ZnHfN2 (I-42d), electrons by r²SCAN + spin-orbit coupling => thermopower S with 1e+18 carriers/cm³ at 600 K -528 uV/K, thermopower S with 1e+19 carriers/cm³ at 600 K -331 uV/K, thermopower S with 1e+20 carriers/cm³ at 600 K -151 uV/K, thermopower S with 1e+21 carriers/cm³ at 600 K -55 uV/K
stannite SnHgCu$_2$S$_4$, holes by HSE06 + spin-orbit coupling => thermopower S with 1e+18 carriers/cm³ at 600 K 645 uV/K, thermopower S with 1e+19 carriers/cm³ at 600 K 451 uV/K, thermopower S with 1e+20 carriers/cm³ at 600 K 266 uV/K, thermopower S with 1e+21 carriers/cm³ at 600 K 110 uV/K
ZnMgTe$_2$ (Cm, no. 8), holes by HSE06 + spin-orbit coupling => thermopower S with 1e+18 carriers/cm³ at 600 K 589 uV/K, thermopower S with 1e+19 carriers/cm³ at 600 K 393 uV/K, thermopower S with 1e+20 carriers/cm³ at 600 K 208 uV/K, thermopower S with 1e+21 carriers/cm³ at 600 K 67 uV/K
Mg$_2$CaSr$_3$Ba$_2$Si$_4$O$_{16}$ (Pm, no. 6), electrons by r²SCAN + spin-orbit coupling => thermopower S with 1e+18 carriers/cm³ at 600 K -477 uV/K, thermopower S with 1e+19 carriers/cm³ at 600 K -282 uV/K, thermopower S with 1e+20 carriers/cm³ at 600 K -113 uV/K